At the AM05 level, SrGeN2 (#129) shows a lowest optical phonon at the zone centre (negative if imaginary) of 111.2 cm⁻¹.